Calculated properties

With PBEsol, we obtain for CdO [Fm-3m] a shear modulus (Hill average) of 49.12 GPa, a Young's modulus (Hill average) of 132.5 GPa, an elastic constant C11 of 217.6 GPa, an elastic constant C12 of 110.5 GPa, an elastic constant C44 of 46.40 GPa and a Poisson's ratio (Hill average) of 0.349.